Task: estimate the DFT-r2SCAN result for Be on Ni's site in amorphous Ni60Nb40 (mean over sites) (remark: not checked against measurements; a learned potential made the glass; only 2 sites gave a value; sites were chosen for an easy hop of the host's atom).
Answer: barrier to hop into a neighbouring Ni vacancy 0.17 eV